First-principles data

YGaN2 (P3m1) was studied in MACE-MPA-0 (machine-learned potential), where its lowest ω_opt(Γ) (< 0 if imaginary) equals 122.3 1/cm.
AlPS2Te2 (C2) (biaxially strained by +1.5% in the (001) plane) was studied in PBE+D3(BJ), where its lowest ω_opt(Γ) (< 0 if imaginary) equals 46.75 1/cm.
MgCdCu2O4 (Pm) was studied in MACE-MPA-0 (machine-learned potential), where its lowest ω_opt(Γ) (< 0 if imaginary) equals 65.71 1/cm.
α-quartz SiO2 (P3221) was studied in LDA, where its lowest ω_opt(Γ) (< 0 if imaginary) equals 128.3 1/cm, its average electronic part of the relative permittivity equals 2.530, its long-wavelength index of refraction (isotropic average) equals 1.591 and its extraordinary minus ordinary refractive index equals 0.011. Experimentally, it has an electronic permittivity of 2.4 (α-quartz), a refractive index of 1.544 (quartz, at 589 nm, birefringent) and a size of the birefringence of 0.009 (quartz, approximate value).
Within PBEsol, MgGeNP (P3m1) (-1% [11-20] uniaxial strain) is found to have a lowest ω_opt(Γ) (< 0 if imaginary) of 134.8 1/cm, an average electronic part of the relative permittivity of 8.044 and a long-wavelength index of refraction (isotropic average) of 2.836.
1T-SnSe2 ((0001) plane strained biaxially by +2.4%, remaining dimensions unchanged) was studied in PBE+D3(BJ), where its lowest ω_opt(Γ) (< 0 if imaginary) equals 121.4 1/cm.
Within rev-vdW-DF2, SnS (P63mc) (on the lattice of PbS) is found to have a lowest ω_opt(Γ) (< 0 if imaginary) of 32.74 1/cm.
Within PBEsol, zinc-blende AlP (F-43m) (+1.5% uniaxial strain along [001]) is found to have a lowest ω_opt(Γ) (< 0 if imaginary) of 431.3 1/cm, an average electronic part of the relative permittivity of 8.349, a long-wavelength index of refraction (isotropic average) of 2.889 and an extraordinary minus ordinary refractive index of 0.019. In the lab, unstrained AlP (sphalerite, F-43m) shows an electronic permittivity of 7.5 (derived from refractive index measurements). In the lab, unstrained AlP (zincblende, F-43m) shows a refractive index of 3 (at 500 nm).
Sr3SeTe2 (P-6m2) was studied in PBEsol, where its lowest ω_opt(Γ) (< 0 if imaginary) equals 52.45 1/cm.
PbSi2C2Sn (P3m1) was studied in PET-OMAD-S (machine-learned potential), where its lowest ω_opt(Γ) (< 0 if imaginary) equals 21.32 1/cm.
Within PET-OMat-S (machine-learned potential), BaPd2PAs (P4mm) is found to have a lowest ω_opt(Γ) (< 0 if imaginary) of 81.16 1/cm.
W2Ta (P-3m1) was studied in PBE, where its lowest ω_opt(Γ) (< 0 if imaginary) equals 147.4 1/cm.
Within PBEsol, rutile GeO2 (P42/mnm) is found to have a lowest ω_opt(Γ) (< 0 if imaginary) of 151.3 1/cm.
Within PBE, TiMoCr2 (Fm-3m) is found to have a lowest ω_opt(Γ) (< 0 if imaginary) of 233.4 1/cm.
Within PET-OMAD-S (machine-learned potential), AlB4P5 (Cm) (remark: doubtful: the cell isn't fully relaxed) is found to have a lowest ω_opt(Γ) (< 0 if imaginary) of 159.1 1/cm.
MgCdS2 (R3m) (biaxially strained by -1.5% in the (10-10) plane) was studied in PBEsol, where its lowest ω_opt(Γ) (< 0 if imaginary) equals 54.81 1/cm, its average electronic part of the relative permittivity equals 5.083 and its long-wavelength index of refraction (isotropic average) equals 2.255.
SnGeO2 (P4/nmm) (+3% biaxial strain in the (001) plane) was studied in rev-vdW-DF2, where its lowest ω_opt(Γ) (< 0 if imaginary) equals -124.5 1/cm.
Cr2Tl (I4/mmm) (biaxially strained by -3% in the (001) plane) was studied in PET-MAD-S 1.6 (machine-learned potential), where its lowest ω_opt(Γ) (< 0 if imaginary) equals 60.04 1/cm.
Within PET-MAD-S 1.6 (machine-learned potential), W2MoO9 (Cmmm) is found to have a lowest ω_opt(Γ) (< 0 if imaginary) of -352.9 1/cm.
Within PBE+D3(BJ), CdI2-type PtSe2 is found to have a lowest ω_opt(Γ) (< 0 if imaginary) of 159.7 1/cm.
Sn3STe2 (P-3m1) (+2% uniaxial strain along [0001]) was studied in PBEsol, where its lowest ω_opt(Γ) (< 0 if imaginary) equals 15.05 1/cm.
Within PET-OMat-S (machine-learned potential), Ta2Zr4CN5 (P3m1) is found to have a lowest ω_opt(Γ) (< 0 if imaginary) of 51.42 1/cm.
Ga4TeSe3 (P3m1) was studied in PBE+D3(BJ), where its lowest ω_opt(Γ) (< 0 if imaginary) equals 19.07 1/cm.
HfSSe (P3m1) ((0001) plane strained biaxially by +1%, remaining dimensions unchanged) was studied in PBE+D3(BJ), where its lowest ω_opt(Γ) (< 0 if imaginary) equals 107.5 1/cm.